Computed values

At the ωB97X-D3(BJ) level, the transition structure for formation of InHF₂ and SiH₃SiH₂F via gas-phase ligand exchange of InF₃ with Si₂H₆ (singlet path) shows an In-F distance (breaking bond) of 2.10 angstrom, a Mayer bond order of the breaking In–F bond of 0.38, a Si-H distance (breaking bond) of 1.72 angstrom, a Mayer bond order of the breaking Si–H bond of 0.49, a forming In–H bond length of 1.83 angstrom and a MBO of the forming In–H bond of 0.46.
At the ωB97X-D3(BJ) level, the vapor-phase conversion of InF₃ and Si₂H₆ into InHF₂ and SiH₃SiH₂F by exchange of ligands shows a bond length r(In–F) (reactant 1, reacting bond) of 1.92 angstrom, a MBO of the reacting In–F bond in reactant 1 of 0.91, a Hirshfeld partial charge on the In atom of the first reactant of 0.99 e, a separation between the Si and H atoms of the second reactant's reacting bond of 1.49 angstrom, a second-reactant Mayer bond order for the Si–H bond that undergoes reaction of 0.95 and a Hirshfeld charge q(Si) at the reaction centre of the second reactant of 0.2 e.
At the ωB97X-D3(BJ) level, the post-reaction complex for the gas-phase ligand metathesis InF₃ + Zn(C₂H₅)₂ → In(C₂H₅)F₂ + Zn(C₂H₅)F (singlet) shows a distance between the In and F atoms whose bond is broken in the reaction of 2.11 angstrom, an indium-fluorine bond order from Mayer analysis for the bond that the reaction breaks of 0.35, a distance between the Zn and C atoms whose bond is broken in the reaction of 4.71 angstrom, a zinc-carbon bond order from Mayer analysis for the bond that the reaction breaks of 0.00, an In-C internuclear distance for the bond formed in going from reactants to products of 2.11 angstrom and a Mayer bond order for the indium–carbon bond established in the course of the reaction of 1.06.
According to ωB97X-D3(BJ), the gas-phase protolysis InF3 + HCl → InClF2 + HF has a bond length r(In–F) (reactant 1, reacting bond) of 1.92 angstrom, a MBO of the reacting In–F bond in reactant 1 of 0.91, a Hirshfeld partial charge on the In atom of the first reactant of 0.99 e, a separation between the H and Cl atoms of the second reactant's reacting bond of 1.28 angstrom and a second-reactant Mayer bond order for the H–Cl bond that undergoes reaction of 0.99.
At the ωB97X-D3(BJ) level, gaseous InFCl2 (name: dichlorofluoroindium) shows a r(In-F) of 1.928 angstrom, a distance from the indium centre to a ligand chlorine atom of 2.277 angstrom, an angle subtended at In by two Cl atoms of 124 ° and a ∠Cl–In–F of 118 °.
At the PBE0-D3(BJ) level, gaseous InF3(PH3) shows a d(In-F), centre to ligand of 1.946 angstrom, a d(In-P), centre to ligand of 2.682 angstrom, an IAO charge on the central In of 1.51 e and a central-atom In charge from Bader charge analysis of 1.97 e.
According to ωB97X-D3(BJ), gaseous InF2Cl (name: chlorodifluoroindium) has a distance from the indium centre to a ligand fluorine atom of 1.925 angstrom, a r(In-Cl) of 2.270 angstrom, a minimum bond angle θ(Cl–In–F) of 122 °, a largest Cl–In–F bond angle of 123 ° and an angle subtended at In by two F atoms of 115 °.